Simulation summary

Within HSE06-D3(BJ)//r2SCAN+rVV10, the etch step F2(g) → F (on 1 O) + F (on 1 Sn) (F2 breaking its F-F bond) on clean rutile-type SnO2(110) (lateral cell size: 1.29 nm²) (remark: not checked against measurements; sensitive to the slab's thickness) is found to have a reaction energy from separated reactants to product of -2.79 eV.

Within rev-vdW-DF2 on r2SCAN+rVV10 geometries, the reaction Sr-O + H2 → Sr-H + H-O of one molecule with one Sr-O bond in a-SrTiO3 (attack at Sr in 6-fold O coordination, breaking a typical 2.48 Å bond to O, which has 1 Ti and 3 Sr nearest neighbors and bond angles of 99°, 110° and 149° with that bond) (remark: the same calculation in r2SCAN+rVV10 missed its lab check on reaction energies; a learned potential made the glass; other bonds change too; the search is unsure in glasses with a metal; reducing the cations instead may be far more favourable; the attacked bond doesn't fully break) is found to have a net reaction energy E_rxn (reference: molecule in vacuum and empty glass matrix, negative values favorable) of 1.03 eV.

Within r2SCAN+rVV10, the reaction O-H* + SiH2(NEt2)2 → O-SiH2(NEt2)* + HNEt2 (first ligand exchange) on hydroxylated wurtzite ZnO(10-10), with 3.0 terminal OH, 3.0 bridging OH and 3.0 H2O per nm² (1.34 nm² cell) (remark: not checked against measurements; the by-product is still bonded) is found to have a reaction energy from separated reactants to adsorbed products, before desorption of -0.73 eV and a ΔE_des of the gaseous product of 0.89 eV.

Within PBE0-D3(BJ) on r2SCAN+rVV10 geometries, the reaction Si-O + CH3OH → Si-OCH3 + H-O of one molecule with one Si-O bond in a-Zn2SiO4 (one scissile bond (1.58 Å, chosen for a low TS), attacked Si center bound to 4 O, leaving-group O to 1 Si and 1 Zn at 136° to the scissile bond) (remark: the same calculation in r2SCAN+rVV10 missed its lab check on reaction energies; a learned potential made the glass; other bonds change too; the search is unsure in glasses with a metal; the attacked bond doesn't fully break; counted from a lower form of the glass) is found to have a net reaction energy E_rxn (reference: molecule in vacuum and empty glass matrix, negative values favorable) of 0.05 eV.

Within HSE06-D3(BJ)//r2SCAN+rVV10 with a ωB97M-V cluster correction, the etch step (*Ge)3GeF + H(g) → (*Ge)2GeHF + *Ge• (H• breaking the Ge-Ge back bond) on slab of Ge(111) whose top-layer atoms are each capped with one F (lateral cell size: 1.25 nm²) (remark: not checked against measurements; a structure isn't fully relaxed; its electronic state is in doubt) is found to have a reaction energy from separated reactants to product of -1.03 eV.

The etch step H(g) → H (on its neighbour Si), with the surface's Ge-Si parted (the first reaction of H• near the Ge-Si back bond of (*Si)2(*SiF)GeF) on Si0.5Ge0.5(100)-(2×1) slab with every dimer atom bonded to a single F (near the site: one Si atom starts bonded to Si at 2.35, Ge at 2.39, Ge at 2.40, Ge at 2.40 Å, 1.22 nm² cell) was studied in r2SCAN+rVV10 (remark: not checked against measurements; one random arrangement of the alloy), where its reaction energy from the separated reactants to the product equals -1.24 eV.

H2_ads → 2 H_ads on Mo(110) (PF3 precoverage = 3.6 nm⁻²) (periodic surface cell of 1.12 square nanometres) was studied in optB88-vdW//rev-vdW-DF2 (remark: not checked against measurements; it may split as it lands), where its reaction energy relative to isolated adsorbed species, without coadsorbate interactions equals -0.82 eV.

the reaction Al(acac)(CH3)2* → Al(CH3)2* + acac* on Al/Cu-terminated η2-CuAl(001) (axes b < c < a) (acac: acetylacetonate) was studied in RPBE//rev-vdW-DF2 (remark: this method puts whole depositions too far uphill), where its reaction energy relative to isolated adsorbed species, without coadsorbate interactions equals 0.39 eV.

The etch step F2(g) → 2 F (each on 1 Si) (F2 breaking its F-F bond) on clean Si(111)-(2×2) adatom–rest-atom surface (in-plane supercell area: 1.54 nm2) was studied in HSE06-D3(BJ)//r2SCAN+rVV10 (remark: not checked against measurements), where its reaction energy from the separated reactants to the product equals -9.53 eV.

the reaction Ir(MeCp)(chd)* → Ir(MeCp)* + chd* on Ir(100) (chd: 1,3-cyclohexadiene) was studied in optB88-vdW//rev-vdW-DF2 (remark: this method puts whole depositions too far uphill; an adsorbate's ring lies on the surface, and has nearly left its metal), where its reaction energy relative to isolated adsorbed species, without coadsorbate interactions equals -1.21 eV.

Within r2SCAN+rVV10//rev-vdW-DF2, the dissociation of adsorbed SiCl3N(CH3)2 into adsorbed SiCl2N(CH3)2 and Cl on Ni/Si-terminated NiSi(010) (b < a < c setting) (remark: not checked against measurements) is found to have a reaction energy relative to isolated adsorbed species, without coadsorbate interactions of -1.63 eV.

Within r2SCAN on r2SCAN+rVV10 geometries, the reaction Si-OH + HBr → Si-Br + H2O of one molecule with one Si-OH bond in OH-containing amorphous SiO2 (OH/Si molar ratio 1/6, cell composition Si36O75H6) (one site selected for a low-lying product, d(Si–O) = 1.62 Å, ∠Si–O–H = 118°, attacked Si with 4 O neighbors, leaving O with 1 H and 1 Si) (remark: the same calculation in r2SCAN+rVV10 missed its lab check on reaction energies; the glass is a bond-switching model) is found to have an energy change on reaction (starting from the free gas and the empty glass, by-product lost to the gas phase, negative if energetically favoured) of 0.30 eV.

Within rev-vdW-DF2 on r2SCAN+rVV10 geometries, the reaction Ga-O + HCl → Ga-Cl + H-O of one molecule with one Ga-O bond in amorphous Ga2O3 (lowest found in a search over such bonds) (remark: the same calculation in r2SCAN+rVV10 missed its lab check on reaction energies; a learned potential made the glass; the search is unsure in glasses with a metal; the attacked bond doesn't fully break) is found to have a net reaction energy E_rxn (reference: molecule in vacuum and empty glass matrix, negative values favorable) of -1.36 eV.

the reaction Al(C2H5)3Cl* + Cu* → Al(C2H5)2Cl* + Cu(C2H5)* on Al/Cu-terminated θ-CuAl2(101) was studied in rev-vdW-DF2 (remark: this method puts whole depositions too far uphill), where its reaction energy relative to isolated adsorbed species, without coadsorbate interactions equals -0.54 eV.

The reaction AsHC(CH3)3* → AsH* + H* + CH2C(CH3)2(g) (β-hydride elimination; the group's β H atom goes to a surface P atom that is bonded to its site) at two bonded surface atoms (In-AsHC(CH3)3 and P-H) on otherwise clean InP(110) (1.47 nm² cell) was studied in RPBE//r2SCAN+rVV10 (remark: not checked against measurements), where its reaction energy including product desorption equals 1.32 eV, its pre-desorption reaction energy (to adsorbed products) equals 1.53 eV and its ΔE_des of the gaseous product equals -0.22 eV.

Within HSE06-D3(BJ)//r2SCAN+rVV10, the ligand transfer Cl* + Ga(CH3)3 → CH3* + GaCl(CH3)2, which hands CH3 to a top Cu atom (originally bonded to 3 Cl) on (110) facet of CuCl (in-plane supercell area: 1.60 nm2) (remark: not checked against measurements; other bonds change too; the product has a lower form; the whole slab distorted, so it may not be the real surface) is found to have a net reaction energy including product desorption, relative to the separated reactants of 1.31 eV and an energy change on desorption of the gaseous product of 1.46 eV.

cyclo[CH2CH2CHCHCH2CHCHCH]* + O* → cyclo[CH2CHCHCH2CHCHCHCH]* + OH* on Rh(100) was studied in RPBE//rev-vdW-DF2 (remark: not checked against measurements), where its reaction energy relative to isolated adsorbed species, without coadsorbate interactions equals -0.57 eV.

Within HSE06-D3(BJ)//r2SCAN+rVV10, the reaction O-H* + O-ZrBr3* → (O)2ZrBr2* + HBr (later ligand exchange; following O-H* + ZrBr4 → O-ZrBr3* + HBr; the grafted Zr is bonded to two O and one OH of the surface) on hydroxylated (-111) surface of monoclinic ZrO2, bearing 4.5 bridging OH groups per square nanometre (1.33 nm² simulation cell) (remark: not checked against measurements; may be largely strain; the initial surface has a lower form) is found to have a reaction energy including product desorption of 1.99 eV and a pre-desorption reaction energy (to adsorbed products) of 1.35 eV.

Within PBE0-D3(BJ) on r2SCAN+rVV10 geometries, the reaction Si-Si + H2 → Si-H + H-Si of one molecule with one Si-Si bond in Si44O66 model of amorphous SiOₓ with x = 1.5 (lowest among the bonds of this kind examined) (remark: the same calculation in r2SCAN+rVV10 missed its lab check on reaction energies; the glass is a bond-switching model) is found to have a net reaction energy E_rxn (reference: molecule in vacuum and empty glass matrix, negative values favorable) of -0.81 eV.

The reaction Si-O + H2S → Si-SH + H-O of one molecule with one Si-O bond in amorphous phosphosilicate with a 1:8 phosphorus-to-silicon atom ratio (represented by Si32P4O74) (local geometry of one site selected for a low transition state: Si–O 1.62 Å, Si–O–Si 132°, 4 O nearest neighbours at the attacked Si, 2 Si at the leaving O) was studied in r2SCAN+rVV10 (remark: this method missed its lab check on reaction energies; the glass is a bond-switching model), where its net reaction energy E_rxn (reference: molecule in vacuum and empty glass matrix, negative values favorable) equals 0.38 eV.

CH3CH2OH* → CH3CHOH* + H* on Ru(0001) precovered with 2.0 CH2CHCHCH2/nm² (periodic surface cell of 1.02 square nanometres) was studied in RPBE//rev-vdW-DF2 (remark: not checked against measurements), where its reaction energy relative to isolated adsorbed species, without coadsorbate interactions equals 0.19 eV.

the reaction Al(CH3CH(CH2)CH3)(CH2CHCH2)* → Al(CH2CHCH2)* + CH3CH(CH2)CH3* on Al-terminated NiAl(100) was studied in r2SCAN+rVV10//rev-vdW-DF2 (remark: this method puts whole depositions too far uphill), where its reaction energy relative to isolated adsorbed species, without coadsorbate interactions equals -0.25 eV.

the reaction SiH3CH3* → SiH2CH3* + H* on Si-terminated tetragonal MoSi2(112) precovered with 1.8 C6H6 per nm² (1.65 nm² cell) was studied in rev-vdW-DF2 (remark: not checked against measurements; an adsorbed state may be short-lived), where its reaction energy relative to isolated adsorbed species, without coadsorbate interactions equals -0.64 eV.

*Al(CH3) → *Al + *CH3 on RuAl(110), Al/Ru-terminated was studied in RPBE//rev-vdW-DF2 (remark: this method puts whole depositions too far uphill), where its reaction energy relative to isolated adsorbed species, without coadsorbate interactions equals 0.76 eV.

Within r2SCAN+rVV10, the reaction Ge-Se + HCl → Ge-Cl + H-Se of one molecule with one Ge-Se bond in a-GeSe (mean value for 3 representative bonds) (remark: this method missed its lab check on reaction energies; a learned potential made the glass; many such bonds gave no path; at some sites the attacked bond doesn't fully break) is found to have a net reaction energy E_rxn (reference: molecule in vacuum and empty glass matrix, negative values favorable) of 0.82 eV.

The reaction Hf-O + H2S → Hf-SH + H-O of one molecule with one Hf-O bond in a-HfO2 (attack on Hf bonded to 7 O, cleaving one typical 2.48 Å bond to O that links 3 Hf, at 96° and 138° to that bond) was studied in r2SCAN+rVV10 (remark: this method missed its lab check on reaction energies; a learned potential made the glass; other bonds change too; the search is unsure in glasses with a metal; the molecule falls apart with no barrier; the attacked bond doesn't fully break; includes a lasting rearrangement of the glass), where its net reaction energy E_rxn (reference: molecule in vacuum and empty glass matrix, negative values favorable) equals 2.14 eV.

The reaction Al-O + H2 → Al-H + H-O of one molecule with one Al-O bond in a-Al3O3N (at one 1.78 Å bond picked for a low product, with the attacked Al bonded to 4 O and 1 N, and the leaving O to 3 Al at angles of 131° and 134° to the bond) was studied in r2SCAN on r2SCAN+rVV10 geometries (remark: the same calculation in r2SCAN+rVV10 missed its lab check on reaction energies; a learned potential made the glass; other bonds change too; the search is unsure in glasses with a metal; the attacked bond doesn't fully break), where its net reaction energy E_rxn (reference: molecule in vacuum and empty glass matrix, negative values favorable) equals 0.39 eV.

Within optB88-vdW//rev-vdW-DF2, the reaction Hf(N(CH3)2)4(NH3)* → Hf(N(CH3)2)3(NH3)* + N(CH3)2* on Hf/N-terminated HfN(100) (remark: this method puts whole depositions too far uphill) is found to have a reaction energy relative to isolated adsorbed species, without coadsorbate interactions of -0.43 eV.

Within rev-vdW-DF2, SiI2CH3* → SiICH3* + I* on the Si-terminated Mo5Si3(110) surface (remark: not checked against measurements) is found to have a reaction energy relative to isolated adsorbed species, without coadsorbate interactions of -1.13 eV.

Cl elimination from cyclo[CH(SiCl3)CHCHCHCH]* to cyclo[CH(SiCl2)CHCHCHCH]* + Cl* on HfSi(210) with Si termination (axes b < c < a) was studied in RPBE//rev-vdW-DF2 (remark: not checked against measurements), where its reaction energy relative to isolated adsorbed species, without coadsorbate interactions equals -1.72 eV.

Within r2SCAN+rVV10//rev-vdW-DF2, the reaction Pt(Cp)* + O* → Pt* + cyclo[CH(O)CHCHCHCH]* on Pt(111) (remark: this method puts whole depositions too far uphill) is found to have a reaction energy relative to isolated adsorbed species, without coadsorbate interactions of 0.17 eV.

the reaction Al(N(CH3)2)3* → Al(N(CH3)2)2* + N(CH3)2* on Al-terminated D023-ZrAl3(110) was studied in r2SCAN+rVV10//rev-vdW-DF2 (remark: this method puts whole depositions too far uphill), where its reaction energy relative to isolated adsorbed species, without coadsorbate interactions equals -0.74 eV.